| Crystal | Theory | Remark | Mean electron effective mass [m_e] |
|---|---|---|---|
| amorphous ternary In-Nb-O oxide, In:Nb = 5:1 by atom count | TASK | a learned potential made the glass; not checked against measurements | 0.373 |
| amorphous ternary In-Ga-O oxide, In:Ga = 3:1 by atom count | r2SCAN | a learned potential made the glass; not checked against measurements | 0.209 |
| In-Ga-Zn-O in the amorphous phase, cation composition In:Ga:Zn = 4:1:1 | TASK | a learned potential made the glass; not checked against measurements | 0.263 |
| amorphous In-Ga-Zn oxide (In:Ga:Zn = 1:3:6) | HSE06 | a learned potential made the glass; not checked against measurements | 0.278 |
| amorphous ternary In-Zn-O oxide, In:Zn = 1:2 by atom count | HSE06 | a learned potential made the glass; not checked against measurements | 0.230 |
| amorphous ternary Ga-Zn-O oxide, Ga:Zn = 1:1 by atom count | HSE06 | a learned potential made the glass; not checked against measurements | 0.295 |
| amorphous ternary In-Y-O oxide, In:Y = 5:1 by atom count | HSE06 | a learned potential made the glass; not checked against measurements | 0.262 |
| In-Hf-Zn-O in the amorphous phase, cation composition In:Hf:Zn = 3:1:2 | HSE06 | a learned potential made the glass; not checked against measurements | 0.288 |
| In-Ga-Zn-O in the amorphous phase, cation composition In:Ga:Zn = 5:1:3 | r2SCAN | a learned potential made the glass; not checked against measurements | 0.205 |
| In-Ga-Sn-O in the amorphous phase, cation composition In:Ga:Sn = 4:1:1 | TASK | a learned potential made the glass; not checked against measurements | 0.254 |
| amorphous ternary In-Ga-O oxide, In:Ga = 1:1 by atom count | TASK | a learned potential made the glass; not checked against measurements | 0.290 |
| In-Ga-Zn-O in the amorphous phase, cation composition In:Ga:Zn = 1:1:4 | r2SCAN | a learned potential made the glass; not checked against measurements | 0.222 |